According to a learned potential, on slabs that it relaxed and DFT didn't, cubic Y2O3 (Ia-3) has a weighted surface energy ⟨γ⟩ from the Wulff construction (slabs optimised with an ML potential, not with DFT) of 1.20 J m⁻², a fractional contribution of the dominant facet family to the Wulff surface area, using MLFF-relaxed rather than DFT-relaxed slabs of 100 %, an equilibrium morphology flatness from MLFF-optimised slabs without DFT re-optimisation of 1, an elongation of the Wulff construction from slabs optimized with a machine learning interatomic potential but not with DFT of 1 and a sphericity of the equilibrium crystal shape from slabs relaxed with a machine-learning potential rather than DFT of 0.85.
At the a learned potential, on slabs that it relaxed and DFT didn't level, the Hg-Cd compound Hg2Cd9 (P-6m2) shows a weighted surface energy ⟨γ⟩ from the Wulff construction (slabs optimised with an ML potential, not with DFT) of 0.57 J m⁻², a fractional contribution of the dominant facet family to the Wulff surface area, using MLFF-relaxed rather than DFT-relaxed slabs of 53 %, an equilibrium morphology flatness from MLFF-optimised slabs without DFT re-optimisation of 1.29, an elongation of the Wulff construction from slabs optimized with a machine learning interatomic potential but not with DFT of 1 and a sphericity of the equilibrium crystal shape from slabs relaxed with a machine-learning potential rather than DFT of 0.87.
According to a learned potential, on slabs that it relaxed and DFT didn't, cesium titanium ruthenium arsenide (CsTi2Ru4As2) (I4/mmm) has a weighted surface energy ⟨γ⟩ from the Wulff construction (slabs optimised with an ML potential, not with DFT) of 0.89 J m⁻², a fractional contribution of the dominant facet family to the Wulff surface area, using MLFF-relaxed rather than DFT-relaxed slabs of 59 %, an equilibrium morphology flatness from MLFF-optimised slabs without DFT re-optimisation of 3.47, an elongation of the Wulff construction from slabs optimized with a machine learning interatomic potential but not with DFT of 1 and a sphericity of the equilibrium crystal shape from slabs relaxed with a machine-learning potential rather than DFT of 0.74.
According to a learned potential, on slabs that it relaxed and DFT didn't, strontium ruthenium oxide (SrRu8O20) (P-42_1m) has a weighted surface energy ⟨γ⟩ from the Wulff construction (slabs optimised with an ML potential, not with DFT) of 1.00 J m⁻², a fractional contribution of the dominant facet family to the Wulff surface area, using MLFF-relaxed rather than DFT-relaxed slabs of 36 %, an equilibrium morphology flatness from MLFF-optimised slabs without DFT re-optimisation of 1, an elongation of the Wulff construction from slabs optimized with a machine learning interatomic potential but not with DFT of 1.63 and a sphericity of the equilibrium crystal shape from slabs relaxed with a machine-learning potential rather than DFT of 0.92.
At the a learned potential, on slabs that it relaxed and DFT didn't level, lithium holmium nickel germanide (Li4Ho5Ni4Ge6) (P4/mbm) (face: (0 0 1)) shows a weighted surface energy ⟨γ⟩ from the Wulff construction (slabs optimised with an ML potential, not with DFT) of 1.34 J m⁻², a fractional contribution of the dominant facet family to the Wulff surface area, using MLFF-relaxed rather than DFT-relaxed slabs of 32 %, an equilibrium morphology flatness from MLFF-optimised slabs without DFT re-optimisation of 1, an elongation of the Wulff construction from slabs optimized with a machine learning interatomic potential but not with DFT of 1.02, a sphericity of the equilibrium crystal shape from slabs relaxed with a machine-learning potential rather than DFT of 0.97 and an area fraction of {001} facets in the Wulff shape (MLIP-relaxed slabs, no DFT relaxation) of 0.00 %.
According to a learned potential, on slabs that it relaxed and DFT didn't, titanium tin hydride (Ti6Sn2H) (I4/mmm) (face: (1 0 0)) has a weighted surface energy ⟨γ⟩ from the Wulff construction (slabs optimised with an ML potential, not with DFT) of 1.73 J m⁻², a fractional contribution of the dominant facet family to the Wulff surface area, using MLFF-relaxed rather than DFT-relaxed slabs of 72 %, an equilibrium morphology flatness from MLFF-optimised slabs without DFT re-optimisation of 1.02, an elongation of the Wulff construction from slabs optimized with a machine learning interatomic potential but not with DFT of 1, a sphericity of the equilibrium crystal shape from slabs relaxed with a machine-learning potential rather than DFT of 0.92 and an area fraction of {100} facets in the Wulff shape (MLIP-relaxed slabs, no DFT relaxation) of 1 %.
According to a learned potential, on slabs that it relaxed and DFT didn't, Zr2SeS (P4_2/n) has a weighted surface energy ⟨γ⟩ from the Wulff construction (slabs optimised with an ML potential, not with DFT) of 0.73 J m⁻², a fractional contribution of the dominant facet family to the Wulff surface area, using MLFF-relaxed rather than DFT-relaxed slabs of 37 %, an equilibrium morphology flatness from MLFF-optimised slabs without DFT re-optimisation of 1, an elongation of the Wulff construction from slabs optimized with a machine learning interatomic potential but not with DFT of 1.14 and a sphericity of the equilibrium crystal shape from slabs relaxed with a machine-learning potential rather than DFT of 0.89.
According to a learned potential, on slabs that it relaxed and DFT didn't, kieserite-type MgSeO4·H2O has a weighted surface energy ⟨γ⟩ from the Wulff construction (slabs optimised with an ML potential, not with DFT) of 0.60 J m⁻², a fractional contribution of the dominant facet family to the Wulff surface area, using MLFF-relaxed rather than DFT-relaxed slabs of 37 %, an equilibrium morphology flatness from MLFF-optimised slabs without DFT re-optimisation of 1.26, an elongation of the Wulff construction from slabs optimized with a machine learning interatomic potential but not with DFT of 1.13 and a sphericity of the equilibrium crystal shape from slabs relaxed with a machine-learning potential rather than DFT of 0.89.